Compound	Symmetry	System	Functional	Remark	Result
Ga₂Al₂As₂O₉	Pbam	Ga_Al, under the most favorable growth conditions for the defect	r²SCAN with HSE06 band edges	further charges may be stable	formation energy in the 0 charge state with the Fermi level at the valence band maximum 0.24 eV
Gd₂Au₂Sn	P4/mbm	(110) slab, terminated by 2 Sn over Gd and, on the other side, terminated by Gd over Au	r²SCAN	-	surface energy averaged over both terminations 1.15 J/m^2; mean tensile surface stress averaged over in-plane directions 1.0 N/m
WS₂	P6₃/mmc	migration of the molybdenum interstitial, bulk 2H, singly positive, unpaired electrons: 5	HSE	r2SCAN's barrier changed by -0.10 eV from the smaller supercell to the larger, so it may not be converged in the cell's size	Em in the (0 0 1) plane 0.60 eV
U₃Fe₄Ge₄	Immm	(001) slab, terminated by UGe₂ over U and, on the other side, terminated by U over 2 Fe	r²SCAN	-	surface energy averaged over both terminations 1.41 J/m^2; mean tensile surface stress averaged over in-plane directions 1.2 N/m
Ag₂SnTeS₂	Imm2	V_Te, under the most favorable growth conditions for the defect	r²SCAN+rVV10 with HSE06 band edges	-	formation energy ΔEf with the Fermi level at the center of the bandgap 1.20 eV
BaSrZn2O2Se2	P3m1	N on O's site, site 1c at 2/3 1/3 0.93	r²SCAN with HSE06 band edges	-	full width at half maximum of the emission band at room temperature for hole capture at charge -1 0.41 eV
Li₂CuO₂	Immm	(103) slab, terminated by Li over O, from the bulk band edges	HSE	-	EA 1.84 eV
perovskite YGaO₃	Pnma	Y_Ga, under the most favorable growth conditions for the defect	r²SCAN with HSE06 band edges	-	formation energy in the +2 charge state with the Fermi level at the valence band maximum 1.51 eV; formation energy in the +1 charge state with the Fermi level at the valence band maximum 0.73 eV; formation energy in the 0 charge state with the Fermi level at the valence band maximum 1.54 eV
LuBiO3	C2/c	Bi vacancy, in the growth that favours it most	r²SCAN with HSE06 band edges	further charges may be stable	formation energy in the +1 charge state with the Fermi level at the valence band maximum 3.33 eV; formation energy in the 0 charge state with the Fermi level at the valence band maximum 4.38 eV; formation energy in the -1 charge state with the Fermi level at the valence band maximum 5.40 eV; formation energy in the -2 charge state with the Fermi level at the valence band maximum 6.53 eV; formation energy in the -3 charge state with the Fermi level at the valence band maximum 7.77 eV
CuZn(OH)₃Cl	P2₁/m	(010) slab, terminated by a half layer of H over a half layer of O, a half layer of Cu, a half layer of O, a half layer of H and ZnOHCl	r²SCAN+rVV10	-	empty surface state depth below EC 0.43 eV; mean of the two principal surface stresses (tension positive) 0.2 N/m
SrLaGaO4	I4mm	Li on Sr's site	HSE	-	(+/0) thermodynamic transition level above the valence band edge 0.69 eV; donor ionization energy (+/0) 4.10 eV; acceptor ionization energy (0/-) 0.92 eV; (0/-) thermodynamic transition level below the conduction band edge 3.86 eV
ZnS	-	lithium–vacancy pair moving on the zinc sublattice, zinc-blende, triply negative	RPA+ on r²SCAN's orbitals	The guest and the vacancy have formal charges of one sign, so they may repel, and be kept together only by the definition; this method missed its lab check	migration energy barrier for 3D percolation 1.14 eV
Cr0.25Fe0.75B4	Pnnm	random alloy	r²SCAN	-	average nearest-neighbor distance d(Cr–B) 2.15 Å; average nearest-neighbor distance d(Fe–B) 2.14 Å
AlN	-	migration of the sulfur interstitial, net charge 0	RPA+ on r²SCAN's orbitals	this method missed its lab check	migration energy barrier for 3D percolation 1.38 eV
YIn₃S₆	P2₁/m	S_In, site multiplicity 2, Wyckoff letter e, coordinates 0.6 0.25 0.17	r²SCAN with HSE06 band edges	-	no-phonon line energy for electron trapping by the defect in charge state +1 1.00 eV; Franck–Condon shift for electron capture at charge +1 0.93 eV; mean phonon energy ħω for electron capture at q = +1 15 meV; lower bound on the electron–phonon coupling strength (Huang–Rhys S) for electron capture at defect charge +1 60.8; configuration-coordinate crossing-point barrier for electron capture by the +1 charge state 0.00 eV
AgIn₅Se₈	P4̄2m	F_Se, 4n position, fractional coordinates 0.28, 0.28, 0.88, growth limit with the lowest E_form for this defect	r²SCAN+rVV10 with HSE06 band edges	-	formation energy ΔEf with the Fermi level at the center of the bandgap 0.71 eV